Calculated properties

formula  case  functional  remark  net Cu growth per cycle (100 °C) [atoms/nm²]
thermal ALD of Cu on Cu(111) from [CuI]3, then HCOOH  doses: 10 Pa for 2 s then 100 Pa for 10 s, with 5 s purges  a mean-field microkinetic model on rev-vdW-DF2 (worse than guessing on published processes)  this model missed its lab check; growth may be false or begin too cold, as the functionals may put it too far downhill; no growth of Cu; growth may be false, as a reactant would probably just condense  0.00